Simulation summary

According to r²SCAN, the (11-20) face of Rh<sub>3</sub>Sn<sub>4</sub> in R-3m, rhombohedral (10.2-Å-thick slab) has an average nearest-neighbor distance of 2.615 Å, a slab thickness between the outermost nuclei of 8.709 Å and a closest atom–atom distance of 2.570 Å.

According to LDA, neutral Vac<sub>Se</sub> (site 2 of 4) in ordered Ga<sub>0.75</sub>Al<sub>0.25</sub>Se in P6<sub>3</sub>mc, hexagonal (48-atom supercell, referenced to the pure elements) (remark: doubtful: it includes the strain energy of another functional's geometry) has a formation energy E<sub>f</sub> of 3.45 eV.

According to r²SCAN, Zr substituting for Sc in Sc2Fe3Al in P63/mmc (1 in 12) has a density of electronic states g(E) within roughly 0.4 eV on either side of the Fermi level of 0.832 states/eV per atom, a spin polarization around the Fermi energy of -36.02 %, a net spin magnetization integrated over the cell of 28.57 Bohr magnetons and a largest local spin magnetic moment μ<sub>spin</sub> of 2.379 Bohr magnetons.

At the OFR2 level, Mo<sub>Zr</sub> in Cu<sub>5</sub>Zr in P6/mmm, hexagonal (site fraction 1/6) shows a density of electronic states g(E) within roughly 0.4 eV on either side of the Fermi level of 0.699 states/eV per atom.

At the HSE12s+SOC level, HfSb<sub>2</sub> (hafnium diantimonide) in P4/nmm, tetragonal (remark: doubtful) shows a density of electronic states g(E) within roughly 0.4 eV on either side of the Fermi level of 0.295 states/eV per atom.

According to r²SCAN, the (101) face of CrV<sub>5</sub>W<sub>4</sub> in P4/mmm, tetragonal (11.8-Å-thick slab) has a vacuum work function of 3.95 eV.

According to PET-OMat-S (machine-learned potential), neutral In<sub>Ti</sub> in In<sub>3</sub>Rh<sub>2</sub>Ti<sub>3</sub> in P-62m, hexagonal (24-atom supercell, referenced to the pure elements) has a formation energy E<sub>f</sub> of 1.28 eV.

At the r²SCAN level, neutral Vac<sub>K</sub> in K<sub>2</sub>N<sub>6</sub>NiO<sub>12</sub>Sr in Fm-3, cubic (44-atom supercell, referenced to the pure elements) shows a formation energy E<sub>f</sub> of 4.21 eV.

According to EAM (force field), the (11-20) face of Ag<sub>3</sub>CoCu<sub>2</sub> in P3m1, trigonal (4.1-Å-thick slab) has a γ<sub>surf</sub> of 1.35 J/m².

According to LDA, the (010) surface of FeNi5 in Cmmm (20.8 Å film) (remark: doubtful: it includes the strain energy of another functional's geometry) has a γ<sub>surf</sub> of 3.16 J/m².

According to GGA-PBEsol, CrIr<sub>2</sub> in Cmcm, orthorhombic has an atomic volume of 13.1 Å³/atom.

At the LDA level, the (100) face of HgNaPS<sub>4</sub> in I-4, tetragonal (15.9-Å-thick slab) (remark: doubtful: the cells may differ in a second way, such as a distortion that only some of them made, so their differences needn't come from the stated change) shows a VBM depth below vacuum of 5.46 eV.

According to HSE, Sc<sub>Lu</sub> in B<sub>2</sub>Co<sub>3</sub>Lu in P6/mmm, hexagonal (site fraction 1/6) has a density of electronic states g(E) within roughly 0.4 eV on either side of the Fermi level of 0.246 states/eV per atom.

At the r²SCAN+rVV10 level, F<sub>5</sub>GeSb in P1, triclinic shows an E<sub>f</sub> of -2.38 eV/atom.

At the HSE12s level, Au<sub>2</sub>CaSrZn<sub>2</sub> in P-3m1, trigonal shows a density of electronic states g(E) within roughly 0.2 eV on either side of the Fermi level of 0.469 states/eV per atom.

At the SevenNet-0 (machine-learned potential) level, AgF<sub>4</sub>Mg in P2<sub>1</sub>/c, monoclinic shows an atomic volume of 13.2 Å³/atom.

At the BLYP level, Zn<sub>Mg</sub> in Cu<sub>5</sub>Mg in F-43m, cubic (site fraction 1/4) shows a density of electronic states g(E) within roughly 0.4 eV on either side of the Fermi level of 0.319 states/eV per atom.

According to SCAN0, Se substituting for O (site 2 of 3) in RbSO2H in C2/m (1 in 16) has a computed widest band gap in the vicinity of the Fermi level of 4.477 eV and a computed occupied-unoccupied gap of 4.477 eV.

At the PET-OMat-S (machine-learned potential) level, BiNi<sub>2</sub>P<sub>2</sub>Sb in P2<sub>1</sub>, monoclinic shows a G<sub>H</sub> of 41.87 GPa, a VRH Young's modulus of 110.7 GPa, a largest normal-mode wavenumber at the simulation cell's Brillouin-zone center of 305.0 cm-1, a Poisson's ratio (Voigt–Reuss–Hill average) of 0.323, a longitudinal wave speed c<sub>L</sub> in a polycrystal of 4.455 km/s and a transverse acoustic velocity v<sub>T</sub> in polycrystalline form of 2.280 km/s.

According to r²SCAN+rVV10, Pt<sub>Pd</sub> in Mg<sub>5</sub>Pd in P31m, trigonal (site fraction 1/12) has a density of electronic states g(E) within roughly 0.4 eV on either side of the Fermi level of 0.364 states/eV per atom.

According to LDA, the (010) face of InSb<sub>2</sub>Se in P-1, triclinic (7.0-Å-thick slab) (remark: doubtful: it includes the strain energy of another functional's geometry) has a γ<sub>surf</sub> of 0.11 J/m².

According to LDA, a sheet of NiSe in P-3m1 (4 layers) has an energy of cleavage of 0.30 J/m².

According to vdW-DF-cx, the (010) face of In<sub>2</sub>Te<sub>3</sub>Zr in C2/m, monoclinic (12.8-Å-thick slab) (remark: doubtful: it includes the strain energy of another functional's geometry) has a γ<sub>surf</sub> of 0.63 J/m².

According to HSE, neutral Vac<sub>N</sub> (next to 3 Hf and 3 Zr) in HfMoN<sub>3</sub>Zr in P6<sub>3</sub>mc, hexagonal (48-atom supercell, referenced to the pure elements) (remark: doubtful: it includes the strain energy of another functional's geometry) has a formation energy E<sub>f</sub> of 3.66 eV.